Simulation summary

## F diffusion along the coincidence interface between Rh (111) and the N-terminated (0001) face of WC-type TaN, 16:13 surface unit cells, twist angle 13.9°, in-plane strain in TaN of 1.5% and 1.5%
DFT (PBEsol) results
remark: the same calculation in r2SCAN missed its lab check; an idealized interface; some host atoms leave their sites in the lowest form; the defect probably lies lower away from the interface
energy of F in the interstitial position above its ground-state configuration there: 2.21 eV